Computed values

cubic AlSrNaH$_{6}$ (F$\bar{4}$3m), shear strain of +1.5% between the [001] and [110] directions by HSE → calculated direct band gap 3.620 eV, E$_{strain}$ 0.216 meV atom⁻¹, shear stress component 0.381 GPa
tetragonal ordered ZrTiSi$_{0.25}$Ge$_{0.75}$ (I4mm) by HSE → formation energy -0.83 eV/atom
Li2CdSnTe3Se (Cm) by r²SCAN → V/N 31.1 Å³ per atom
SrScIr4 (F-43m), on the lattice of SrYIr4 by PET-OMat-S (machine-learned potential) (remark: without LO-TO splitting) → top zone-centre optical mode 193 cm^-1
monoclinic Sc$_{7}$YSr$_{4}$O$_{16}$ (Pm) by SevenNet-l3i5 (machine-learned potential) → formation energy -3.33 eV/atom
rhombohedral ordered ZnSe$_{0.6}$Te$_{0.4}$ (R3m) by HSE → calculated energy gap 1.47 eV
orthorhombic ordered BaS$_{0.25}$Se$_{0.75}$ (Cmmm) by PET-OMat-S (machine-learned potential) → formation energy -2.05 eV/atom
tetragonal AlZn$_{2}$Mo (P4/mmm), shear strain of +1.5% between the [100] and [001] directions by GGA-PBEsol → wavenumber of the lowest-lying optical phonon at the Brillouin zone centre (negative if imaginary) 168.9 cm^-1
Hf2ZrTiS4Se4 (P1) by LDA → V/N 21.4 Å³ per atom
CaGa2Te4 (Cccm) by TASK → electron band mass 0.26 m0
orthorhombic CuNiCoTa (Pmmm) by HSE12 (remark: doubtful: a missing or small moment may come from starting with too little spin, or none) → wavenumber of the lowest-lying optical phonon at the Brillouin zone centre (negative if imaginary) 124.5 cm^-1
tetragonal ReLi$_{3}$O$_{4}$ (I$\bar{4}$2m), P = 5 GPa by HSE → relative volume change -7.637 %
sinoite (Si$_{2}$N$_{2}$O), ε$_{biax}$ = +0.8% in the (100) plane by PET-MAD-S 1.6 (machine-learned potential) → E$_{strain}$ 1.329 meV atom⁻¹, mean in-plane stress σ$_{∥}$ (positive = tensile) 2.251 GPa
tetragonal ZnSr$_{3}$ (P4/mmm) by r²SCAN+SOC → calculated energy gap 0.00 eV
tetragonal Sn$_{4}$C$_{3}$Ge (I$\bar{4}$2m) by TPSS (remark: doubtful: it includes the strain energy of another functional's geometry) → formation energy 0.65 eV/atom
MnCrB2 (Amm2) by OFR2 → net magnetic moment μ 0.53 Bohr magnetons per atom